rev-vdW-DF2 gives SiCl₃N(CH₃)₂* ⟶ SiCl₂N(CH₃)₂* + Cl* at the Si-terminated (011) facet of RhSi (MnP structure type, lattice constants b < a < c) a Si-Cl distance in the transition state (breaking bond) of 2.14 Å, a magnitude of the transition state's imaginary frequency (rigid slab) of 93 cm-1, a net Bader charge on the adsorbate in the transition state of -0.29 e and a zero-point correction to the forward barrier of -0.02 eV.

r2SCAN + Boltzmann transport with a constant relaxation time predicts that Mn5Si3-type Zr₅Si₃ (space group P6₃/mcm) (DFT-r2SCAN optimised crystal structure) (remark: this method missed its lab check on Hall coefficients for a constant mean free path; a component's sign depends on the scattering that is assumed) has an ordinary weak-field Hall coefficient at 295 K (negative if electron-like) (field along a) of 0.322 ×10⁻¹⁰ m³/C, an ordinary weak-field Hall coefficient at 295 K (negative if electron-like) (field along c) of 11.0 ×10⁻¹⁰ m³/C and an ordinary weak-field Hall coefficient at 295 K (negative if electron-like) (averaged over directions) of 3.88 ×10⁻¹⁰ m³/C.

HSE06 predicts that a substitutional vanadium impurity at the hafnium site in monoclinic hafnia (space group P2₁/c) (total magnetization (μB): 1 for q = +2, 0 for q = +1) (remark: the same atoms are lower as another defect; such values missed their lab check) has an effective phonon energy (charge +2, along the +2/+1 configuration coordinate) of 27 meV, a relaxation energy (charge +1, from the geometry of charge +2) of 1.28 eV, a Huang Rhys factor (charge +1, from the geometry of charge +2) of 37, an effective phonon energy (charge +1, along the +2/+1 configuration coordinate) of 30 meV and an emission width at 0 K (electron capture at charge +2) of 0.55 eV.

PBEsol predicts that the band of the bend of OH bonded to two Al (the lower in wavenumber of 2 such; 5 modes per cell) on hydroxylated α-Al2O3(0001), with 15.3 bridging OH per nm² (1.4 nm² cell) (remark: not checked against measurements) has an infrared intensity (per cell, field normal to the surface) of 13 km/mol.

HSE06 (partly with r2SCAN force constants) + T-matrix and Boltzmann transport gives aluminum at an interstitial site in β-silicon nitride (defects of charge +3 at 1×10²⁰ cm⁻³, no scattering by free electrons or holes, mean over crystal directions) (remark: the same calculation in r2SCAN missed its lab check on dopants that give free carriers; the defect's scattering is probably a little low; this method makes the pure crystal's conductivity far too high; a defect's relative effect may be much too large) a reduction of the lattice thermal conductivity at 300 K of 44 %.

ωB97X-D3(BJ) gives the gas-phase ligand-exchange reaction AlCl₃ + BH₃ → AlHCl₂ + BH₂Cl a Al-Cl distance (reacting bond in the first reactant) of 2.07 Å, a Al-Cl Mayer bond order (reacting bond in the first reactant) of 1.27, a Hirshfeld charge on the Al in the first reactant of 0.54 e, a B-H distance (reacting bond in the second reactant) of 1.20 Å, a B-H Mayer bond order (reacting bond in the second reactant) of 0.98 and a Hirshfeld charge on the B in the second reactant of 0.18 e.

harmonic transition-state theory on r2SCAN+rVV10//rev-vdW-DF2 gives loss of one F atom from adsorbed SiClF₃ to the surface, forming SiClF₂* and F*, on Si-terminated Mo₃Si(110) (remark: the same calculation in rev-vdW-DF2 missed its lab check on barriers) a log10 of the forward rate constant in s⁻¹ (200 °C) of 3.8, a log10 of the forward rate constant in s⁻¹ (300 °C) of 5.2, a log10 of the forward rate constant in s⁻¹ (400 °C) of 6.1, a log10 of the backward rate constant in s⁻¹ (300 °C, per site at unit coverages) of 0.7 and a log10 of the reaction probability per collision from the gas (300 °C) of -7.9.

LDA gives Ca-Ti co-doped wurtzite AlN with 8.33% Ca and 8.33% Ti on the cation sites ((0001) monodomain film, in-plane biaxial strain 0%, a single quasi-random Al₄₀Ca₄Ti₄N₄₈ configuration) (remark: not checked against measurements) a piezoelectric constant e33 of 1.87 C/m², a piezoelectric constant e31 of -0.62 C/m², a piezoelectric constant e15 of -0.36 C/m² and a piezoelectric constant e31,f of a clamped film of -1.44 C/m².